First-principles data

Calculations on Ba3Fe2O8 (C2/m, no. 12) with r2SCAN yield a calculated bandgap of 0.32 eV.

With r2SCAN, we obtain for FeSbSn2 (I4_1/acd, no. 142) an E_f of 0.17 eV atom⁻¹.

Calculations on CoO2 (I-42d, no. 122) with r²SCAN+U yield a shear modulus of 10 GPa and a Young's modulus of elasticity of 21 GPa.

Calculations on CCuTa4 (Pm, no. 6) with r2SCAN yield a calculated bandgap of 0.00 eV.

With r2SCAN, we obtain for RbCuMnSe2 (I-4m2) a maximum local moment m_max of 4.10 Bohr magnetons, a μ_0M_s of 0.00 T and a ferromagnetic stabilization energy relative to the lowest competing magnetic order of -123 meV per magnetic atom.

Calculations on BRhSc (P-62m, no. 189) with r2SCAN yield an E_f of -0.77 eV atom⁻¹.

Calculations on PoSeTe (P3m1, no. 156) with HSE06 with spin-orbit coupling yield a spin–orbit lowering of the HSE06 gap E_g of 0.67 eV and an E_g (HSE06, no SOC) of 0.67 eV.

With r2SCAN, we obtain for Sc16IrGa6Al9 (Fm-3m) a density ρ of 4.35 g/cm3, an E_coh per atom of 4.34 eV atom⁻¹ and a Fermi-level density of states of 0.347 per eV per atom.

With r2SCAN, we obtain for Ga3In2N5 (C2, no. 5) a density ρ of 6.55 g/cm3, an energy above the convex hull of competing phases of 38 meV/atom and an E_coh per atom of 4.12 eV atom⁻¹.

With r2SCAN, we obtain for Li2NbO3 (R-3c, no. 167) a shear modulus of 91 GPa and a Young's modulus of elasticity of 228 GPa.

With r2SCAN, we obtain for the (311) surface of Ba(BF4)2 (Fddd) a valence band maximum below the vacuum level of 9.45 eV.

Calculations on La2PdAgBi4 (Pccm) with r²SCAN+rVV10 yield a density ρ of 10.04 g/cm3, an E_coh per atom of 4.02 eV atom⁻¹ and a Fermi-level density of states of 0.471 per eV per atom.